- ordered Cd$_{0.2}$Mg$_{0.8}$O (I$\bar{4}$, #82): MACE-MPA-0 (machine-learned potential) bulk elastic modulus 98 GPa
- bixbyite indium oxide (Ia$\bar{3}$, #206), Ru substitutional on In (site 1 of 2), sublattice concentration 1/16: DFT (r2SCAN) (remark: doubtful: the run may have ended in a false, metastable or unconverged electronic or spin state) substitutional energy 2.87 eV
- ordered Ge$_{0.6875}$Si$_{0.3125}$ (Cm, #8), In substitutional on Ge (site 8 of 11), sublattice concentration 1/33: hybrid DFT (HSE06) theoretical largest E$_{g}$ near the Fermi energy 0.821 eV, theoretical gap between the highest occupied and lowest unoccupied levels 0.000 eV
- Ag$_{2}$AsSe$_{3}$ (Imm2, #44), (010) slab, thickness t = 18.0 Å: hybrid DFT (HSE06) theoretical energy band gap 0.00 eV
- tetragonal perovskite lead titanate, vanadium substitutional on Ti, 25% V doping: OFR2 (remark: doubtful: it relaxed to a cell whose proportions differ from the given one's by over 8%) net spin magnetic moment per cell 1 μB, largest on-site spin moment 0.900 μB
- VMoO$_{5}$ (vanadyl molybdate) (P4/n, #85): DFT-PBEsol (remark: doubtful) c lattice constant 4.435 angstrom [measured: a = 6.608, c = 4.265 Å]
- Ta4CuGa (P4/mcc), Ti substituting for Ta, 1 in 16: DFT (r2SCAN) DOS within ~0.4 eV of E$_{F}$ 0.692 states/eV per atom
- HgGa$_{4}$As$_{4}$S (R3m, #160): DFT-PBEsol (remark: doubtful: the gap is so narrow that the bands may be inverted) orientationally averaged effective hole mass (harmonic average) 0.052 m0